DFT results

DFT (PBEsol) predicts that CuPt-ordered InP0.5As0.5 (R3m) (+1% uniaxial strain along [0001]) has a lowest optical phonon at the zone centre (negative if imaginary) of 47.42 cm⁻¹.
DFT (PBE) gives Al2LaGe2 (P-3m1) (+1.5% biaxial strain in the (0001) plane, other dimensions held) a lowest optical phonon at the zone centre (negative if imaginary) of 90.72 cm⁻¹.
Stillinger-Weber (force field) predicts that HgCd2Te3 (I-4m2) (-2.4% biaxial strain in the (001) plane) has a lowest optical phonon at the zone centre (negative if imaginary) of 51.56 cm⁻¹.
DFT (PBEsol) predicts that Al6P4SbAs (Cm) has a lowest optical phonon at the zone centre (negative if imaginary) of 75.84 cm⁻¹.